Computed values

SevenNet-0+D3(BJ) (machine-learned potential) run on InAl3Ga3P4Sb3 (No. 8), -3% (001) biaxial strain (remark: without LO-TO splitting) finished: ω_max(Γ) = 439 cm^-1
PBEsol run on B19 TiNi (No. 51) (remark: doubtful: it relaxed to a cell whose proportions differ from the given one's by over 8%; without LO-TO splitting) finished: ω_max(Γ) = 266 cm^-1
PBEsol run on HfIrRh2 (No. 123) (remark: without LO-TO splitting) finished: ω_max(Γ) = 209 cm^-1
MACE-MPA-0+D3(BJ) (machine-learned potential) run on As2SSe2 (No. 166) (remark: without LO-TO splitting) finished: ω_max(Γ) = 267 cm^-1